Compound, Symmetry, System, Functional, Result, expt.
aluminium nitride (AlN), P42/mnm, "(110) surface plane, film thickness 5.6 Å", HSE12s, conduction band minimum below the vacuum level 3.75 eV, AlN (P63mc): electron affinity 1.9 eV
Ba5Sr2Ca5, C2/m, "neutral Sr vacancy, 36-atom cell", DFT (PBEsol), density of electronic states g(E) within roughly 0.4 eV on either side of the Fermi level 1.508 states/eV per atom, -
In6P3AsSb2, Pm, "neutral antisite As on the In sublattice (site 4 of 6), supercell size: 24 atoms", r2SCAN meta-GGA, cell spin magnetic moment 0.072 μ_B; maximum local spin moment 0.013 μ_B, -
VSe5, Cmcm, "2D sheet, 2 layers thick", r²SCAN+rVV10, spin polarization P close to the Fermi level 37.73 %; maximum local spin moment 1.289 μ_B, -
Mg7AgSi4, Cm, middle dopant–dopant configuration, DFT (PBEsol), density of electronic states g(E) within roughly 0.4 eV on either side of the Fermi level 0.297 states/eV per atom, -
monoclinic tungstia, P21/c, "Ir dopant on a W site (site 2 of 2), sublattice concentration 1/8", rMS-RPBEl, theoretical HOMO-LUMO gap 0.000 eV, -
PtAg5(10-10) surface, P-62m, film thickness 8.5 Å, PET-OMAD-S (machine-learned potential), surface energy σ 1.20 J m-2, -
Mg2CdZnTe4(11-20) surface, R3m, film thickness 4.5 Å, r2SCAN meta-GGA, conduction band minimum below the vacuum level 2.96 eV, -